Computed values

Task: estimate the Eliashberg theory (on r²SCAN's linear response, with PBEsol's spin-orbit correction) result for ScAu2 (I4/mmm).
Answer: Sommerfeld constant from r2SCAN with any spin-orbit coupling correction included 2.82 mJ/(mol K²), r2SCAN superconducting critical temperature from the anisotropic Eliashberg equations with any spin–orbit coupling (SOC) correction applied 0.0 K, EPC constant λ (r2SCAN, SOC-corrected where applicable) 0.19, isotropic Eliashberg Tc (r2SCAN, SOC-corrected where applicable) 0.0 K, λ⟨ω²⟩ 50.8 meV² and logarithmic moment ω_log of the Eliashberg spectral function at the r2SCAN level, after any spin-orbit correction 11.3 meV

Task: estimate the Eliashberg theory (on r²SCAN's linear response, with PBEsol's spin-orbit correction) result for TaNbB (Cmcm).
Answer: Sommerfeld constant from r2SCAN with any spin-orbit coupling correction included 4.75 mJ/(mol K²), r2SCAN superconducting critical temperature from the anisotropic Eliashberg equations with any spin–orbit coupling (SOC) correction applied 0.0 K, electron-phonon mass enhancement parameter λ 0.33, isotropic Eliashberg Tc (r2SCAN, SOC-corrected where applicable) 0.0 K, electron–phonon coupling constant times mean square phonon energy (r2SCAN, including any spin–orbit correction) 333 meV² and logarithmic moment ω_log of the Eliashberg spectral function at the r2SCAN level, after any spin-orbit correction 22.7 meV

Task: estimate the Eliashberg theory (on r²SCAN's linear response, with PBEsol's spin-orbit correction) result for Sn3GaBa2 (No. 8).
Answer: Sommerfeld constant from r2SCAN with any spin-orbit coupling correction included 9.87 mJ/(mol K²), r2SCAN superconducting critical temperature from the anisotropic Eliashberg equations with any spin–orbit coupling (SOC) correction applied 2.0 K, electron-phonon mass enhancement parameter λ 0.633, isotropic Eliashberg Tc (r2SCAN, SOC-corrected where applicable) 1.8 K, relative spread of the superconducting gap over the Fermi surface (r2SCAN, with any SOC correction) 52 % and r2SCAN London penetration depth λL in the clean limit, including any SOC correction 87 nm

Task: estimate the r²SCAN with the coupling to phonons result for Ag3Ca3SiP2 (No. 189).
Answer: Sommerfeld constant from r2SCAN with any spin-orbit coupling correction included 5.85 mJ/(mol K²)

Q: What does r²SCAN with the coupling to phonons give for Ti3AlN4 (No. 221)?
A: The Sommerfeld constant from r2SCAN with any spin-orbit coupling correction included is 12.12 mJ/(mol K²).

Task: estimate the r²SCAN with the coupling to phonons result for Ru2HoSi2 (No. 139).
Answer: Sommerfeld constant from r2SCAN with any spin-orbit coupling correction included 6.23 mJ/(mol K²)

Task: estimate the r²SCAN with the coupling to phonons result for NbZr3C4 (No. 166).
Answer: Sommerfeld constant from r2SCAN with any spin-orbit coupling correction included 7.68 mJ/(mol K²)

Q: What does r²SCAN with the coupling to phonons give for Pd3BaGe (No. 74)?
A: The Sommerfeld constant from r2SCAN with any spin-orbit coupling correction included is 7.42 mJ/(mol K²).

Task: estimate the r²SCAN with the coupling to phonons result for La4GeS3 (No. 139).
Answer: Sommerfeld constant from r2SCAN with any spin-orbit coupling correction included 9.34 mJ/(mol K²)

Task: estimate the Eliashberg theory (on r²SCAN's linear response, with PBEsol's spin-orbit correction) result for Lu5Si3 (P63/mcm).
Answer: Sommerfeld constant from r2SCAN with any spin-orbit coupling correction included 11.10 mJ/(mol K²), r2SCAN superconducting critical temperature from the anisotropic Eliashberg equations with any spin–orbit coupling (SOC) correction applied 0.0 K, electron-phonon mass enhancement parameter λ 0.27, isotropic Eliashberg Tc (r2SCAN, SOC-corrected where applicable) 0.0 K, electron–phonon coupling constant times mean square phonon energy (r2SCAN, including any spin–orbit correction) 101 meV² and logarithmic average phonon frequency ω_log 13.1 meV

Q: What does Eliashberg theory (on r²SCAN's linear response, with PBEsol's spin-orbit correction) give for Sc2TeI2 (No. 166)?
A: The Sommerfeld constant from r2SCAN with any spin-orbit coupling correction included is 11.09 mJ/(mol K²), the r2SCAN superconducting critical temperature from the anisotropic Eliashberg equations with any spin–orbit coupling (SOC) correction applied is 3.3 K, the electron-phonon mass enhancement parameter λ is 0.79, the Tc (isotropic Migdal–Eliashberg) is 2.9 K, the relative spread of the superconducting gap over the Fermi surface (r2SCAN, with any SOC correction) is 65 % and the r2SCAN London penetration depth λL in the clean limit, including any SOC correction is 91 nm.

Task: estimate the Eliashberg theory (on r²SCAN's linear response, with PBEsol's spin-orbit correction) result for In3Au3Sr (No. 59).
Answer: Sommerfeld constant from r2SCAN with any spin-orbit coupling correction included 8.11 mJ/(mol K²), r2SCAN superconducting critical temperature from the anisotropic Eliashberg equations with any spin–orbit coupling (SOC) correction applied 0.3 K, electron-phonon mass enhancement parameter λ 0.44, isotropic Eliashberg Tc (r2SCAN, SOC-corrected where applicable) 0.3 K, r2SCAN London penetration depth λL in the clean limit, including any SOC correction 54 nm and r2SCAN superconducting coherence length in the clean limit, including any spin-orbit correction 2458 nm

Task: estimate the r²SCAN with the coupling to phonons result for InMg8 (No. 12) (spin-orbit: if heavy).
Answer: Sommerfeld constant from r2SCAN with any spin-orbit coupling correction included 10.24 mJ/(mol K²)

Task: estimate the r²SCAN with the coupling to phonons result for ZnPdHo (No. 189).
Answer: Sommerfeld constant from r2SCAN with any spin-orbit coupling correction included 8.14 mJ/(mol K²)

Q: What does r²SCAN with the coupling to phonons give for SrMg2Zn3 (P6/mmm) (spin-orbit: if heavy)?
A: The Sommerfeld constant from r2SCAN with any spin-orbit coupling correction included is 9.70 mJ/(mol K²).

Task: estimate the Eliashberg theory (on r²SCAN's linear response, with PBEsol's spin-orbit correction) result for Nb3Te (No. 223).
Answer: Sommerfeld constant from r2SCAN with any spin-orbit coupling correction included 7.82 mJ/(mol K²), r2SCAN superconducting critical temperature from the anisotropic Eliashberg equations with any spin–orbit coupling (SOC) correction applied 3.9 K, electron-phonon mass enhancement parameter λ 0.63, isotropic Eliashberg Tc (r2SCAN, SOC-corrected where applicable) 3.8 K, relative spread of the superconducting gap over the Fermi surface (r2SCAN, with any SOC correction) 31 % and r2SCAN London penetration depth λL in the clean limit, including any SOC correction 56 nm

Task: estimate the r²SCAN with the coupling to phonons result for TiScN2 (No. 166).
Answer: Sommerfeld constant from r2SCAN with any spin-orbit coupling correction included 4.50 mJ/(mol K²)

Q: What does r²SCAN with the coupling to phonons give for La4N3F (No. 65)?
A: The Sommerfeld constant from r2SCAN with any spin-orbit coupling correction included is 9.12 mJ/(mol K²).

Task: estimate the Eliashberg theory (on r²SCAN's linear response, with PBEsol's spin-orbit correction) result for Ta2Ru6B (Fm-3m).
Answer: Sommerfeld constant from r2SCAN with any spin-orbit coupling correction included 18.43 mJ/(mol K²), r2SCAN superconducting critical temperature from the anisotropic Eliashberg equations with any spin–orbit coupling (SOC) correction applied 1.0 K, EPC constant λ (r2SCAN, SOC-corrected where applicable) 0.41, isotropic Eliashberg Tc (r2SCAN, SOC-corrected where applicable) 0.5 K, r2SCAN London penetration depth λL in the clean limit, including any SOC correction 50 nm and r2SCAN superconducting coherence length in the clean limit, including any spin-orbit correction 819 nm

Task: estimate the r²SCAN with the coupling to phonons result for ZrGe2 (No. 63).
Answer: Sommerfeld constant from r2SCAN with any spin-orbit coupling correction included 2.31 mJ/(mol K²)

Q: What does Eliashberg theory (on r²SCAN's linear response, with PBEsol's spin-orbit correction) give for Pb3Zr5O (No. 193)?
A: The Sommerfeld constant from r2SCAN with any spin-orbit coupling correction included is 29.88 mJ/(mol K²), the r2SCAN superconducting critical temperature from the anisotropic Eliashberg equations with any spin–orbit coupling (SOC) correction applied is 14.6 K, the electron-phonon mass enhancement parameter λ is 1.05, the Tc (isotropic Migdal–Eliashberg) is 11.4 K, the London magnetic penetration depth of the defect-free crystal is 104 nm and the r2SCAN superconducting coherence length in the clean limit, including any spin-orbit correction is 15 nm.

Task: estimate the Eliashberg theory (on r²SCAN's linear response, with PBEsol's spin-orbit correction) result for HfScN2 (No. 166).
Answer: Sommerfeld constant from r2SCAN with any spin-orbit coupling correction included 2.95 mJ/(mol K²), r2SCAN superconducting critical temperature from the anisotropic Eliashberg equations with any spin–orbit coupling (SOC) correction applied 1.5 K, electron-phonon mass enhancement parameter λ 0.44, Tc (isotropic Migdal–Eliashberg) 1.3 K, r2SCAN London penetration depth λL in the clean limit, including any SOC correction 35 nm and r2SCAN superconducting coherence length in the clean limit, including any spin-orbit correction 689 nm

Q: What does r²SCAN with the coupling to phonons give for PrSi (No. 62)?
A: The Sommerfeld constant from r2SCAN with any spin-orbit coupling correction included is 4.30 mJ/(mol K²).

Task: estimate the r²SCAN with the coupling to phonons result for Al2Ag10La (No. 69).
Answer: Sommerfeld constant from r2SCAN with any spin-orbit coupling correction included 16.59 mJ/(mol K²)